First-principles data

bare GeO₂(110) in the rutile structure, ordered monolayer of the phosphonic acid C4H11O3P (R-PO(OH)2 → RPO3H* + H*, R = butyl, H* on a surface anion), 3.74 molecules per nm², 2 per cell by optB88-vdW on rev-vdW-DF2 geometries (remark: this kind of calculation missed its lab check; sensitive to the slab's thickness; such changes were mostly too negative; a proton has passed between the heads, so the equation gives their average form) => work function shift ΔΦ on coating (vacuum-level step, excluding band bending) -2.21 eV
(110) face of bare tantalum, ordered monolayer of the amine C10H6F17N (R-NH2 → RNH2*, R = 1H,1H,2H,2H-perfluorodecyl), 3.72 molecules per nm², 2 per cell by BEEF-vdW on rev-vdW-DF2 geometries (remark: this kind of calculation missed its lab check; such changes were mostly too negative) => ΔWF upon coating -1.18 eV
(111) face of bare nickel, ordered monolayer of the thiol C11H22S (R-SH → RS* + ½ H2, R = undec-10-enyl), 3.85 molecules per nm², 1 per cell by BEEF-vdW on rev-vdW-DF2 geometries (remark: this kind of calculation missed its lab check; such changes were mostly too negative) => ΔWF upon coating -0.93 eV
bare tetragonal SrTiO3(001), SrO-ended, ordered monolayer of the sulfonic acid C6H6O3S (R-SO3H → RSO3* + H*, R = phenyl, H* on a surface anion), 4.95 molecules per nm², 3 per cell by BEEF-vdW on rev-vdW-DF2 geometries (remark: this kind of calculation missed its lab check; such changes were mostly too negative; includes a rearrangement of the surface) => work function shift ΔΦ on coating (vacuum-level step, excluding band bending) 1.41 eV
uncoated RuAl(110) substrate, ordered monolayer of the phosphonic acid C7H9O3P (R-PO(OH)2 → RPO3H* + ½ H2, R = benzyl), 3.99 molecules per nm², 2 per cell by r²SCAN+rVV10 on rev-vdW-DF2 geometries (remark: this kind of calculation missed its lab check; r2SCAN+rVV10's magnetism here may be an artefact; such changes were mostly too negative) => ΔWF upon coating -1.41 eV
pristine anatase TiO₂(101), ordered monolayer of C6H6O (R-OH → RO* + H*, R = phenyl, H* on a surface anion), 2.58 molecules per nm², 1 per cell by optB88-vdW on rev-vdW-DF2 geometries (remark: this kind of calculation missed its lab check; such changes were mostly too negative) => work function shift ΔΦ on coating (vacuum-level step, excluding band bending) -0.99 eV
β-Mo₂N, clean (001) surface, ordered monolayer of the amine C8H19N (R-NH2 → RNH2*, R = octyl), 5.54 molecules per nm², 1 per cell by optB88-vdW on rev-vdW-DF2 geometries (remark: this kind of calculation missed its lab check; r2SCAN+rVV10's magnetism here may be an artefact; such changes were mostly too negative; noisy by about 0.05 eV; its size may be too small, as electrons can leak through the layer) => ΔWF upon coating -2.52 eV
uncoated GaN(101̄0) substrate, ordered monolayer of the thiol C12H23F3S (R-SH → RS* + H*, R = 12,12,12-trifluorododecyl, H* on a surface anion), 3.04 molecules per nm², 1 per cell by r²SCAN+rVV10 on rev-vdW-DF2 geometries (remark: this kind of calculation missed its lab check; such changes were mostly too negative) => work function shift ΔΦ on coating (vacuum-level step, excluding band bending) 0.72 eV